Calculated properties

Crystal, Case, Method, Result
α-cristobalite SiO2(101) with 4.9 single silanols per nm², "band of the O-H stretch of weakly hydrogen-bonded OH bonded to Si (the lower in wavenumber of 2 such; one mode per cell) at the reacting site before the step O-SiMe3* + MoO2Cl2 → O-MoO2Cl* + SiMe3Cl (earlier: SiMe3(NMe2) binds at O-H and loses NMe2 as HNMe2), 1.6 nm² cell", r2SCAN+rVV10, average length of the bonds undergoing the stretching vibration 0.968 Å; longitudinal Cartesian force constant between the bonded atoms 47.1 eV/Å²; H···O hydrogen bond distance 2.34 Å
β-Si3N4(0001) with 6.0 F and 6.0 NH per nm², "band of the N-H stretch of weakly hydrogen-bonded NH bonded to two Si (9 modes per cell), 1.5 nm² cell", DFT-PBEsol, average length of the bonds undergoing the stretching vibration 1.023 Å